DFT results

With DFT-LDA, we obtain for a two-dimensional crystal of Ga3SSeTe an electron affinity of 3.96 eV.

Calculations on a two-dimensional crystal of Te2W with r²SCAN yield an electron affinity of 3.75 eV.

Calculations on a sheet of GaN with MS2 yield an electron affinity of 2.90 eV.

With r²SCAN, we obtain for a sheet of CoNiBr4 an electron affinity of 5.22 eV.

Calculations on a two-dimensional crystal of PtSe4Sn (-1.2% uniaxial strain in its plane, at right angles to a shortest lattice vector) with r²SCAN yield an electron affinity of 4.75 eV.

With r²SCAN, we obtain for a two-dimensional crystal of GeSe2Sn (remark: doubtful) an electron affinity of 3.64 eV.

With GGA-PBE, we obtain for a two-dimensional crystal of Bi3SbTe6 (+2.4% uniaxial strain along a shortest lattice vector, other dimensions held) an electron affinity of 4.65 eV.

With r²SCAN, we obtain for a two-dimensional crystal of SeSnTe (remark: doubtful) an electron affinity of 5.18 eV.